First-principles data

bare Pt(111) following bromine adsorption, 11.2 × 10¹⁴ cm⁻² Br added, 0.80 nm² supercell / r²SCAN+rVV10 (remark: a rebuilt layer, which a real surface needn't reach; from a provisional projection; r2SCAN+rVV10's magnetism here may be an artefact) / back-bond strength as mean ICOHP before modification, Pt–Pt bonds that stay intact at surface Pt bonding to 1 added Br: -1.08 eV / final-state average ICOHP of the unbroken back bonds to Pt of surface Pt atoms having 1 added Br neighbors: -1.05 eV